Computed values

| crystal | system | functional | remark | stable charge state q for E$_F$ anywhere in the Al$_{0.25}$Ga$_{0.75}$N band gap [e] |
|---|---|---|---|---|
| N dangling bond backed by two Si and one Ga, with the N replaced by O, near the Si$_3$N$_4$/polar Al$_{0.25}$Ga$_{0.75}$N interfaces | Al$_{0.25}$Ga$_{0.75}$N(0001) metal face/a-Si$_3$N$_4$ interface 1, 1.1 Å into the Si$_3$N$_4$ | r2SCAN meta-GGA | one site in one model; shallow levels aren't counted | 0.00 |